Computed values

Calculations on a (1 0 0)-oriented surface of IrO2 (P42/mnm) (11.2 Å thick film) with r²SCAN yield a density of states within about 0.2 eV of the Fermi energy of 0.788 states/eV per atom.
Calculations on a (0 0 1)-oriented surface of Y2PtSi (P21/m) (7.3 Å thick film) with PBEsol (remark: doubtful) yield a density of states within about 0.2 eV of the Fermi energy of 0.359 states/eV per atom.
Calculations on the (11-20) surface of CaPtGa (P-6m2) (10.7 Å film) with HISS yield a density of states within about 0.2 eV of the Fermi energy of 0.455 states/eV per atom.
Calculations on a (1 0 0)-oriented surface of VCr8 (I4/mmm) (8.5 Å thick film) with HSE06 (remark: doubtful: a missing or small moment may come from starting with too little spin, or none) yield a density of states within about 0.2 eV of the Fermi energy of 0.569 states/eV per atom.
Calculations on SrMgTiPt2 (I-4m2) with PBEsol yield a density of states within about 0.2 eV of the Fermi energy of 0.908 states/eV per atom, a Voigt–Reuss–Hill shear modulus of 28.60 GPa, a Hill-averaged Young's modulus of 78.00 GPa, a c11 of 120.7 GPa, a c12 of 74.76 GPa and a c13 of 81.61 GPa.
With r²SCAN+SOC, we obtain for a (1 0 0)-oriented surface of CaScPt2Al (I-4m2) (10.4 Å thick film) a density of states within about 0.2 eV of the Fermi energy of 0.517 states/eV per atom.
With r²SCAN, we obtain for a (0 1 0)-oriented surface of Pd3CuZn (Cmcm) (8.3 Å thick film) a density of states within about 0.2 eV of the Fermi energy of 0.433 states/eV per atom.
With TM, we obtain for the (110) surface of MgZrPdZn (F-43m) (18.3 Å film) a density of states within about 0.2 eV of the Fermi energy of 0.551 states/eV per atom.